First-principles data

Q: What does PBEsol ΔSCF on r2SCAN+rVV10 geometries give for a surface Al atom (bonded to 5 O, and to O of the adsorbate; 0.2 Å below the adsorbate-free surface's top heavy atom; Al-O 1.80 to 2.09 Å, Al-adsorbate O 1.85 Å) beside reacted acetylacetone (enol) (split into C5H7O2 (on Al) and H (on O)) on pristine (1-102) facet of α-phase Al2O3 (surface coverage 0.82 nm⁻²) (remark: other products may be lower)?
A: The aluminum 2p3/2 core-electron binding energy shift (ΔCEBE) from the same level in the substrate is -0.07 eV.

Task: estimate the r2SCAN ΔSCF on r2SCAN+rVV10 geometries result for a surface Al atom (bonded to 3 N, and to Cl of the adsorbate; 1.9 Å below the adsorbate-free surface's top heavy atom) beside reacted SiH2Cl2 (split into ClH2Si (on Al and F) and Cl (on Al)) on AlN (0001) face with adsorbed fluorine (F/top-layer Al atomic ratio = 0.75) (surface coverage 1.00 nm⁻²) (remark: its lab check passed, but had no case like this; the slab has an unscreened polarization field; the slab's own field lowers the top's lines by roughly 0.55 eV against the substrate's; other products may be lower).
Answer: aluminum 2p3/2 core-electron binding energy shift (ΔCEBE) from the same level in the substrate 0.49 eV and initial-state Al 2p3/2 chemical shift referenced to the substrate signal 0.39 eV